Task: estimate the TASK result for an O vacancy with 2 N replacing 2 neighboring O near the a-SiO₂/a-InGaZnO₄ interface (model 2) (0.5 Å into the amorphous InGaZnO4 from interface 2) (remark: one site in one model; the glass itself may hold the carrier; involves a charge at which two N have bonded as N2 or its anion; the defect moves or rebonds away from this site; includes a wider rearrangement of the stack; an unsure charge correction; the same calculation in HSE06 missed its lab check).
Answer: (+5/0) charge transition level above the VBM of amorphous InGaZnO₄ 0.76 eV